| formula | symmetry | system | theory | remark | density of electronic states g(E) within roughly 0.2 eV on either side of the Fermi level [states/eV per atom] |
|---|---|---|---|---|---|
| T′-La2PdO4 | I4/mmm | at 6 GPa | PBE | doubtful | 0.333 |